crystal & space group & functional & result \\
\hline
Sc5Ga2Al & No. 140 & r2SCAN & atomic volume 21.3 A^3/atom \\
NaCrVF6 & No. 163 & r2SCAN+U & energy above the ground-state hull 14 meV/atom; ρ_calc 3.45 g/cm3 \\
scheelite LuNbO4 & I41/a & r2SCAN & average Bader charge of Lu 2.28 e; average Bader charge of Nb 2.80 e; average Bader charge of O -1.27 e \\
SrPt5Al2 & No. 71 & r2SCAN & DOS at EF with SOC 0.31 per eV per atom \\
Sc6RuRh & No. 139 & r2SCAN & modulus of rigidity 39.8 GPa; modulus of elasticity in tension 102 GPa; Poisson ratio (ν) 0.28; ρ_calc 4.70 g/cm3; B 75.9 GPa; universal anisotropy factor AU 0.91 \\
Rb3PaO4 & P2/c & r2SCAN + spin-orbit coupling & valence-band spin splitting Δv 0.00 meV; VB spin-splitting coefficient α 0.00 eV Å; spin-orbit-induced spin splitting in the conduction band 0.00 meV; conduction-band spin-splitting constant α 0.00 eV Å \\
Rb4FeSbCl12 & No. 123 & HSE06 & magnitude of the largest Fe magnetic moment within atomic spheres 4.12 μB \\
C10H10N4O3 & No. 5 & r2SCAN+rVV10 & atomic volume 8.9 A^3/atom \\